According to r²SCAN+rVV10 with HSE06 band edges, a PdSe₂/In2Se3-oct heterobilayer has a conduction band step from the bottom layer to the top layer of 1.570 eV.
According to r²SCAN+rVV10, Fm-3m Au(111) on Pmn21 Cu2ZnSiS4(110) (remark: this method failed a lab check: work of separation) has a work of separation per unit area of 0.72 J m-2.
At the r²SCAN+rVV10 level, P4̄m2 InGaAs₂(100) [zincblende (110)] covered by Fd3̄m Gd₂Sn₂O₇(110) shows a work of separation per unit area of 0.56 J m-2, a shortest distance across the interface of 1.84 Å and an interface dipole potential of -0.80 eV.
At the r²SCAN+rVV10 with HSE06 band edges level, the Pm3̄n W(110)/P3₁21 Te(101̄0) interface (remark: this method failed a lab check: a barrier's change between two metals on one substrate) shows an n-type barrier height of 0.38 eV and a p-type barrier height of 0.04 eV.